Computed values

1. TlBi (P2₁/m), spin-orbit: if heavy: Eliashberg theory (on r2SCAN's linear response, with PBEsol's spin-orbit correction) superconducting temperature by isotropic Eliashberg theory 5.3 K, superconducting temperature by anisotropic Eliashberg theory in r2SCAN, with any correction for spin-orbit coupling 5.5 K, electron-phonon coupling λ 1.93, logarithmic mean energy of the phonons that couple in r2SCAN, with any correction for spin-orbit coupling 3.1 meV, Sommerfeld coefficient γ in r2SCAN, with any correction for spin-orbit coupling 5.75 mJ/(mol K²), London penetration depth without defects in r2SCAN, with any correction for spin-orbit coupling 90 nm
2. ReNiB (Pnma): DFT-r2SCAN volume 10 Å³ per atom
3. ThMn₃NiP₁₂ (R3̄), double counting: fixed, bands: r2scan, kelvin: 600: r2SCAN+DMFT at 600 K with a fixed double counting (remark: with mostly assumed scattering) paramagnet's electronic thermal conductivity at 600 K by DMFT 3.6 W/(m K)
4. In₃GaP₄ (I4̄2m): DFT-HSE06 magnetic moment 0.0 μB per atom
5. Ni₆SiO₈ (Fm3̄m): r2SCAN+U density 5.94 g/cm³, energy above competing phases 15 meV/atom
6. In₅Te₆ (R3̄m): r2SCAN+rVV10 volume 31 Å³ per atom
7. CoOs₂As₆ (P1̄), (102̄) surface, spin polarization neglected: DFT-r2SCAN (remark: may be polar) surface energy 1.5 J/m²
8. RhIrB2 (P-6m2): DFT-r2SCAN formation energy -0.3 eV per atom